Calculated properties

c-Si, (Ga_{Si} + Fe_{i}) complex, charge +1, spin 2, about Cs symmetry, nucleus: Si with 4 Si at 2.35 to 2.42 Å and 1 Fe at 2.46 Å, 2.46 Å from the atom with the most spin, mean of 2 alike by HSE06 hybrid DFT (remark: the isotropic part lacks core polarization) → ²⁹Si HFC Axx (principal value of smallest magnitude) 0.71 MHz, ²⁹Si principal hyperfine coupling constant (intermediate in magnitude) 2.71 MHz, largest-magnitude principal value of the ²⁹Si hyperfine tensor 4.92 MHz
beta-Si3N4 (P63/m), Mg on Si's site, charge -1, spin 1/2, about Cs symmetry, nucleus: Si with 4 N at 1.72 to 1.74 Å, 1.74 Å from the atom with the most spin, mean of 2 alike by HSE06 hybrid DFT (remark: the isotropic part lacks core polarization) → ²⁹Si HFC Axx (principal value of smallest magnitude) 28.1 MHz, ²⁹Si principal hyperfine coupling constant (intermediate in magnitude) 28.3 MHz, largest-magnitude principal value of the ²⁹Si hyperfine tensor 29.2 MHz
quartz (O2Si) (No. 154), (C_{Si} + O_{i}) complex, charge -1, spin 1/2, about C1 symmetry, nucleus: Si with 4 O at 1.58 to 1.63 Å, 3.59 Å from the atom with the most spin by HSE06 hybrid DFT (remark: this charge is never the stable one; the isotropic part lacks core polarization) → ²⁹Si HFC Axx (principal value of smallest magnitude) 0.63 MHz, ²⁹Si principal hyperfine coupling constant (intermediate in magnitude) 1.09 MHz, largest-magnitude principal value of the ²⁹Si hyperfine tensor 1.79 MHz
4H-CSi, point defect In_{Si}, 4H polytype, charge 0, spin 1/2, on the hexagonal site of Si, about C1 symmetry, nucleus: Si with 4 C at 1.86 to 1.90 Å, 1.86 Å from the atom with the most spin by HSE06 hybrid DFT (remark: the isotropic part lacks core polarization) → ²⁹Si HFC Axx (principal value of smallest magnitude) 22.8 MHz, ²⁹Si principal hyperfine coupling constant (intermediate in magnitude) 30.0 MHz, largest-magnitude principal value of the ²⁹Si hyperfine tensor 31.1 MHz